When a monoclinic SeSnTe(1 1 0) slab [C2/m, #12] (7.6 Å thick film) is calculated with TM, the work function is 4.82 eV.

When a 2D sheet of rhombohedral Ca₂Cl₂S [R3̄m, #166] (2-layer stack) is calculated with sX-LDA, the calculated smallest direct gap is 4.981 eV.

We ran r²SCAN on a tetragonal Ni₂P₂Yb(1 0 0) slab [I4/mmm, #139] (7.7 Å thick film) (remark: doubtful) and found that its density of states within about 0.2 eV of the Fermi level is 1.078 states/eV per atom.

When a tetragonal CoPt₃(1 0 0) slab [I4/mmm, #139] (5.7 Å thick film) is calculated with GGA-PBEsol, the density of states within about 0.2 eV of the Fermi level is 1.463 states/eV per atom and the largest spin moment on one atom is 2.066 μB.

We ran HSE on a neutral Si-on-Co antisite in Co4NiSi5 [P4/m] (30-atom cell) and found that its density of states within about 0.4 eV of the Fermi level is 0.225 states/eV per atom, its spin polarisation near the Fermi level is -13.24 % and its largest spin moment on one atom is 0.977 μB.

We ran v2-sregTM on an orthorhombic La₂Mg(1 0 0) slab [Cmcm, #63] (3.8 Å thick film) (remark: doubtful) and found that its density of states within about 0.2 eV of the Fermi level is 1.670 states/eV per atom.

We ran HSE on a substitutional vanadium impurity at the Ti site in hexagonal NiScTi [P6̄2m, #189] (site fraction 1/9) (remark: doubtful: it includes the strain energy of another functional's geometry) and found that its substitution energy is -0.08 eV.

We ran rVV10 on monoclinic HfS₂SeTe₃Zr₂ [Cm, #8] and found that its bulk modulus is 27 GPa.

We ran rev-vdW-DF2 on a 2D sheet of rhombohedral BiSbSeTe₂ [R3̄m, #166] (3-layer stack) and found that its hole mass (harmonic mean over directions) is 0.355 m_e.

When a substitutional Ag impurity at the Cu site in trigonal Cl₂Cu₃H₆O₆Zn [P3̄m1, #164] (site fraction 1/6) is calculated with r²SCAN (remark: doubtful), the net spin moment of the cell is 6 μB.

When a hexagonal AuBi₂Mg₆(101̄0) slab [P6̄2m, #189] (6.6 Å thick film) is calculated with HSE, the calculated band gap is 0.00 eV.

We ran DFT-LDA on AlIn2Ga3PAs5 [R3] and found that its volume is 23.4 Å³/atom.

When a substitutional Nb impurity at the Sc site (14-fold site) in orthorhombic Mg₅Sc₃ [Cmmm, #65] (site fraction 1/12) is calculated with r2SCAN+rVV10 (remark: doubtful: it includes the strain energy of another functional's geometry), the substitution energy is 1.34 eV.

We ran DFT-LDA on a slab cut parallel to the (001) plane of Sc₅Si₂Te₂ (ca. 11 Å thick, in the ordered crystal's own setting, outermost Sc sites occupied by La) and found that its calculated band gap is 0.00 eV.

When cubic CdF₆MgRb₂ [Fm3̄m, #225] is calculated with HSE12s, the mean electron mass is 0.54 m_e.

When a monoclinic Ag₂AuIn₂Pd₂(1 0 0) slab [C2/m, #12] (4.6 Å thick film) is calculated with GGA-PBEsol, the work function is 4.27 eV.

When a substitutional Cu impurity at the Au site (14-fold site) in tetragonal Au₆CaSi₂ [P4/mmm, #123] (site fraction 1/24) is calculated with GGA-PBEsol (remark: doubtful), the substitution energy is 0.19 eV.

When a substitutional Hf impurity at the Y site (site 3 of 3) in tetragonal AgMg₄Y₅ [P4/mmm, #123] (site fraction 1/20) is calculated with r²SCAN, the density of states within about 0.4 eV of the Fermi level is 0.940 states/eV per atom.

When a substitutional In impurity at the Zn site in rhombohedral Cd₃S₄Zn [R3m, #160] (site fraction 1/4) is calculated with r²SCAN, the calculated widest gap near the Fermi level is 1.303 eV and the calculated gap between filled and empty levels is 0.000 eV.

We ran GGA-PBEsol on a tetragonal Cu₂GaHf₂(1 0 0) slab [P4/mbm, #127] (13.0 Å thick film) and found that its density of states within about 0.2 eV of the Fermi level is 0.643 states/eV per atom.

We ran MACE-MPA-0 (machine-learned potential) on monoclinic C₄Sc₂Ta₃ [C2/m, #12] and found that its energy of formation is -0.71 eV/atom.

We ran HSE on the (11-20) surface of GaAl3P2As2 [P3m1] (9.8 Å film) and found that its mean distance to the nearest neighbour is 2.372 Å, its distance between the film's outermost nuclei is 8.443 Å and its shortest distance between two atoms is 2.290 Å.

When orthorhombic BaMg₅Pt₂ [Immm, #71] is calculated with GGA-PBEsol, the bulk modulus is 48 GPa.

When the (1 0 0) face of tetragonal rubidium copper trichloride (RbCuCl₃) [I4/mmm, #139] (13.6 Å thick film) is calculated with r²SCAN, the ionization energy is 6.40 eV.